PBE run on Mo2Re in Fmmm, -1% biaxial strain in the (001) plane finished: calculated energy gap = 0.00 eV [lab value: unstrained Mo2Re (phase not stated): band gap = 0 eV (a metal, no gap)]
r2SCAN run on cubic perovskite MnKF3 (remark: not the ground state) finished: calculated energy gap = 2.08 eV
PBEsol run on SnScSbTe4, atomically thin sheet finished: calculated energy gap = 0.55 eV
HSE06 run on PbLa2TiO6 (lead lanthanum titanium oxide) in R32, P = 6 GPa finished: calculated energy gap = 2.40 eV